crystal; space group; functional; result; experiment
Ga4HgP4Se; R3m, rhombohedral; DD-r²SCANH with spin-orbit coupling; difference between the lowest direct and fundamental band gaps (E_dir − Eg) in DD-r2SCANH 0.00 eV; -
Ti4CO; Imma, orthorhombic; DFT (r2SCAN); "shear elastic modulus 92 GPa; elastic modulus (E) 233 GPa"; -
Cu2GeS3; Imm2; DFT (r2SCAN); enthalpy of formation -0.41 eV per atom; Cu2GeS3 (Cc): formation enthalpy -213.7 kJ/mol, or -0.3691 eV/atom (298 K, EMF)
CrB-type SrSi; Cmcm, orthorhombic; DFT-PBEsol; "ω_log 19.1 meV; electron–phonon coupling constant times mean square phonon energy 115 meV²"; -